Task: estimate the r2SCAN+U result for F6 Mn1 Tl1 (P-1).
Answer: electron m* at 8° relative to [10−1] 1.4 m0, m_e* at 7° from b 1.9 m0 and electron m* at 13° relative to [1−11] 4.6 m0

Q: What does r²SCAN give for Cu1 Si1 Sm1 (P6₃/mmc)?
A: The worst-axis ρ_0λ is 88.5 ×10⁻¹⁶ Ω m².